compound  space group  case  functional  remark  result
wurtzite aluminum nitride  P6_3mc  Sc_Al-Hf_Al complex, charge 0, spin 1/2, about C1 symmetry, nucleus: N with 2 Al at 1.83 to 1.85 Å, 1 Hf at 2.02 Å and 1 Sc at 2.07 Å, 2.07 Å from the atom with the most spin  r2SCAN on HSE06 geometries  in a test radical the isotropic part was over 25% off the all-electron value  ¹⁴N isotropic hyperfine coupling constant 2.19 MHz; nitrogen-14 anisotropic hyperfine parameter (A∥ − a)/2 1.81 MHz
BN  F-43m  Ti on B's site, charge -1, spin 1, about Td symmetry, nucleus: N with 4 B at 1.56 to 1.59 Å, 3.0 Å from the atom with the most spin, mean of 12 alike  HSE06  -  ¹⁴N isotropic hyperfine coupling constant 0.15 MHz; nitrogen-14 anisotropic hyperfine parameter (A∥ − a)/2 0.20 MHz; atomic spin population (Voronoi partitioning) 0.004 electrons
bixbyite indium oxide  Ia-3  N_O defect, charge +2, spin 1/2, about C1 symmetry, nucleus: N with 1 O at 1.39 Å and 3 In at 2.29 to 2.32 Å, part of the defect and with the most spin  r2SCAN on HSE06 geometries  in a test radical the isotropic part was over 25% off the all-electron value  ¹⁴N isotropic hyperfine coupling constant 47.8 MHz; nitrogen-14 anisotropic hyperfine parameter (A∥ − a)/2 33.7 MHz
wurtzite gallium nitride  P6_3mc  B_Ga-Al_Ga complex, charge +1, spin 1/2, about Cs symmetry, nucleus: N with 1 Al at 1.89 Å and 3 Ga at 1.95 to 1.96 Å, 2.89 Å from the atom with the most spin  PBEsol on HSE06 geometries  -  ¹⁴N isotropic hyperfine coupling constant 3.10 MHz; nitrogen-14 anisotropic hyperfine parameter (A∥ − a)/2 2.79 MHz; ¹⁴N NQCC -0.72 MHz; atomic spin population (Voronoi partitioning) 0.051 electrons
MgO  Fm-3m  N on O's site next to Ti on Mg's site, charge +2, spin 1/2, about C2v symmetry, nucleus: N with 1 Ti at 2.00 Å and 5 Mg at 2.18 to 2.25 Å, part of the defect and with the most spin  r2SCAN on HSE06 geometries  in a test radical the isotropic part was over 25% off the all-electron value  ¹⁴N isotropic hyperfine coupling constant 33.3 MHz; nitrogen-14 anisotropic hyperfine parameter (A∥ − a)/2 32.9 MHz
Si2N2O (disilicon dinitride oxide)  Cmc2_1  N_O-N_O complex, charge -1, spin 1/2, about Cs symmetry, nucleus: N with 2 Si at 1.62 Å, part of the defect, 4.02 Å from the atom with the most spin  PBEsol on HSE06 geometries  this charge is never the stable one  ¹⁴N isotropic hyperfine coupling constant 8.86 MHz; nitrogen-14 anisotropic hyperfine parameter (A∥ − a)/2 3.85 MHz; ¹⁴N NQCC 0.46 MHz; atomic spin population (Voronoi partitioning) 0.086 electrons
baddeleyite-type hafnium oxide  -  N_O-Ca_Hf complex, charge +2, spin 1/2, on the O site with 3 Hf at a mean 2.08 Å, about C1 symmetry, nucleus: N with 2 O at 1.35 to 1.36 Å, 2 Hf at 2.38 to 2.60 Å and 1 Ca at 2.49 Å, part of the defect and with the most spin  DD-PBE0 on HSE06 geometries  -  ¹⁴N isotropic hyperfine coupling constant 38.3 MHz; nitrogen-14 anisotropic hyperfine parameter (A∥ − a)/2 38.4 MHz; ¹⁴N NQCC 4.97 MHz; atomic spin population (Voronoi partitioning) 0.620 electrons
beta-silicon nitride  P6_3/m  Ir_i defect, charge +1, spin 1, about S6 symmetry, nucleus: N with 3 Si at 1.76 Å and 1 Ir at 2.46 Å, 2.46 Å from the atom with the most spin, mean of 6 alike  HSE06  -  ¹⁴N isotropic hyperfine coupling constant 9.28 MHz; nitrogen-14 anisotropic hyperfine parameter (A∥ − a)/2 1.99 MHz; ¹⁴N NQCC -1.14 MHz; ηQ 0.21; atomic spin population (Voronoi partitioning) 0.070 electrons; Ns↑ − Ns↓ in the atom's PAW sphere 0.007 electrons
HfZrO4 (HZO)  Pc  W_Hf-N_O complex, polar orthorhombic phase, Hf and Zr in alternate (001) planes, charge -1, spin 1, on the O site with 2 Hf and 2 Zr at a mean 2.19 Å, about C1 symmetry, nucleus: N with 1 W at 2.05 Å, 2 Zr at 2.09 to 2.18 Å and 1 Hf at 2.19 Å, part of the defect, 2.05 Å from the atom with the most spin  PBEsol on HSE06 geometries  -  ¹⁴N isotropic hyperfine coupling constant -1.53 MHz; nitrogen-14 anisotropic hyperfine parameter (A∥ − a)/2 -0.97 MHz; ¹⁴N NQCC 1.10 MHz; atomic spin population (Voronoi partitioning) 0.080 electrons